Computed values

According to r2SCAN, a slab cut parallel to the (11-20) plane of Y2PtAs2 (about 8 Å thick (on the ordered crystal's own axes), with Ni for the outermost Pt) has a conduction band minimum below the vacuum level of 3.50 eV.
According to SOGGA, Ba3Sr2SnS6 [C2] has a volume per atom of 28.5 A^3/atom.
According to MACE-MPA-0 (machine-learned potential), TaNbP2 [Pc] has a volume per atom of 15.5 A^3/atom.
At the HSE06 level, a Ru_Nb center in rocksalt NbC (1 in 16) shows a substitution energy E_sub of 3.58 eV.
According to HSE06, Ag3PO4 [R3c] has a calculated largest energy gap near the Fermi level of 2.027 eV and a calculated energy of the lowest unoccupied state relative to the highest occupied state of 2.027 eV.
At the PBEsol level, the (110) surface of KLiO [Cmce] (12.8 Å film) shows a conduction band minimum below the vacuum level of 1.05 eV.
According to LDA, a Sn_Al center (next to 3 Ni and 3 Pd) in Zr2PdNi3Al2 [P3m1] (1 in 8) (remark: doubtful: it includes the strain energy of another functional's geometry) has a substitution energy E_sub of 0.45 eV.
According to r2SCAN+D3(BJ), Au16Al7Ge [Fmmm] (close pair) (remark: doubtful: the cells may differ in a second way, such as a distortion that only some of them made, so their differences needn't come from the stated change) has an E(pair) − E(isolated defects) of -0.148 eV.
At the r2SCAN+SOC level, a neutral Ga_Sc center in Sc2In2GaN5 [Immm] (30-atom cell, from the pure elements) (remark: doubtful: it includes the strain energy of another functional's geometry) shows a defect formation enthalpy ΔHf of 4.02 eV.
According to r2SCAN, the Ru6Al5P(0 0 1) surface [Immm] (12.5 Å film) has a work function Φ of 4.73 eV.
At the HSE06 level, Sc6SbSe5 [C2/m] shows a density of states within about 0.4 eV of the Fermi energy of 0.454 states/eV per atom.
At the HSE06 level, the (010) surface of TiSi [Cmcm] (4.7 Å film) shows a density of states within about 0.2 eV of the Fermi energy of 0.217 states/eV per atom.